Formula; Symmetry; Case; Functional; Remark; Result
W(CO)₆/wz-ZnO(10-10) (clean); -; molecular adsorption, coverage 0.75 nm⁻²; ωB97M-V//r²SCAN+rVV10; not checked against measurements; energy of adsorption, negative when adsorption is favorable -1.52 eV
InAl3P4; P-43m; interstitial B, an ordered alloy; r²SCAN with HSE06 band edges; a lower state may be missing; "no-phonon line energy for hole trapping by the defect in charge state 0 1.71 eV; Franck–Condon relaxation energy on hole trapping by the 0 charge state 0.14 eV; mean phonon energy E_ph for capture of a hole by the 0 charge state 51 meV; Huang–Rhys factor S (lower bound, hole capture, q = 0) 2.8; ΔE_b (classical, nonradiative hole capture, q = 0) 4.21 eV; full width at half maximum of the emission band at 300 K for hole capture at charge 0 0.23 eV"
CH3OH adsorbed on Rh(111) precovered with 1.9 (Cp) per nm²; -; 1.57 nm² cell; r²SCAN+rVV10//rev-vdW-DF2; "the same calculation in rev-vdW-DF2 missed its lab check on clean surfaces; the slab's lower magnetic state isn't used"; E_ad (negative = bound) -0.63 eV
amorphous mixed oxide of indium, gallium and zinc in the atomic proportions 1:2:1; -; Ga atom (bonded to 4 O at 1.82 to 1.87 Å) (the higher in coupling of 2 such), pristine structure from quench run 7; HSE06 on r²SCAN geometries; "such values missed their lab check; a learned potential made the glass"; ⁷¹Ga quadrupole coupling constant (C_Q) 11.1 MHz
monoclinic hafnium(IV) oxide; P2₁/c; H–Nb complex (Hᵢ–Nb(Hf)), overall spin moment 1 μB when the defect charge is -1, 2 μB when it is -2, metastable arrangement when it is -1; hybrid DFT (HSE06); the pair isn't bound at some charges; "double acceptor level (2-/-) above E_v 4.74 eV; double acceptor level (2-/-) below E_c 0.98 eV"
Ga₂O₃ in non-crystalline form; -; reaction Ga-O + NH3 → Ga-NH2 + H-O of one molecule with one Ga-O bond, single site chosen for a low-energy TS and product: bond length 1.79 Å, Ga under attack bound to 4 O, departing O bound to 2 Ga with a bond angle of 103°; r²SCAN on r²SCAN+rVV10 geometries; "barely checked against measurements; a learned potential made the glass; other bonds change too; probably about 0.2 eV too low, to judge by coupled cluster on molecules; the search is unsure in glasses with a metal; the attacked bond doesn't fully break; includes a lasting rearrangement of the glass"; E_TS (vs. free gas + empty glass) 0.03 eV
wurtzite GaN; P63mc; Ge on Ga's site next to a vacancy of Ga, net spin 2 μB at charge 0 and 1 μB at charge -1; HISS; -; "mass-weighted atomic displacement between the relaxed 0 and -1 charge states 1.71 amu^½ Å; maximum ionic displacement between the 0 and -1 charge states 0.11 Å"
As₂Se₃ in non-crystalline form; -; reaction As-As + H2 → As-H + H-As of one molecule with one As-As bond, at one 2.51 Å bond picked for a low transition state and as typical, with the attacked As bonded to 1 Se and 2 As, and the leaving As to 2 Se and 1 As at angles of 89° and 107° to the bond; PBE0-D3(BJ) on r²SCAN+rVV10 geometries; a learned potential made the glass; "calculated gamma-point energy gap of the simulation cell before exposure to the molecule 2.72 eV; calculated Γ-point band gap of the supercell in the pre-reaction complex 2.72 eV; calculated E_g (Γ point, TS) 2.12 eV; calculated E_g(Γ) of the product cell 2.71 eV"